Computed values

| crystal | space group | system | method | remark | calculated band gap [eV] |
|---|---|---|---|---|---|
| SrMnWO6 | P312 | - | LAK | - | 2.5 |
| MgCu2Cl6 | C2/m | - | r2SCAN | - | 0.3 |
| Ge6Se5Te | C2/m | pressurized to 2 GPa | BEEF-vdW | doubtful: the gap is so narrow that the bands may be crossed or inverted | 0.1 |
| ordered Sc3Al0.5Ga0.5O | Fmmm | uniaxial strain ∥ [010]: -1.5%, transverse dimensions constant | HSE06 | - | 0.0 |
| RbK4AuAs2 | R-3m | - | HSE06 | - | 1.3 |
| TaNbO | P4mm | - | N12-SX | - | 0.0 |
| LiBa4Bi3O12 | Im-3m | -2% uniaxial deformation along [111] | B3PW91 | - | 2.4 |
| Au2InSn4 | R-3m | - | HSE06 | - | 0.0 |
| Hg3AsCl3 | Pm | - | r2SCAN | - | 0.8 |
| C3H5N9 | P-1 | +3% (001) biaxial strain | rVV10 | - | 3.1 |
| NbWRu2Rh2 | Imm2 | - | HSE06 | - | 0.0 |
| La5Sn3 | P6_3/mcm | - | PBEsol | - | 0.0 |
| MgNi2O3 | Immm | - | HSE06 | - | 3.5 |
| MgTa2S4 | Imm2 | at 8 GPa | LDA | doubtful: the gap is so narrow that the bands may be crossed or inverted | 0.1 |
| Rb2Si2Se5 | C2/c | - | r2SCAN | - | 3.0 |
| Sb4S3 | R-3m | - | MS-B86bl | - | 0.0 |